Simulation summary

1. Ni at the Σ9 (114)[1-10] symmetric tilt grain boundary in fcc Rh, substituting for Rh, 3.26 solute atoms per nm²: PBEsol + Landauer transport (remark: the same calculation in r2SCAN missed its lab check on pure metals' clean boundaries; what a magnetic solute adds depends strongly on the functional; the functionals differ on the solute's moment; may not be converged; its magnetic state is unsure) spin-up specific resistance 0.844 fΩ m², RA_↓ 0.841 fΩ m²